Calculated properties

Calculations on NiSi2 on Si, type B, Ir first, doped to 3 × 10²⁰ cm⁻³ with VASP (PBE) yield an electron barrier of 0.553 eV, a Fermi level's depth in the slab's own bands of 0.00 eV and a log10 of the p-type contact resistivity of -9.14 Ω cm².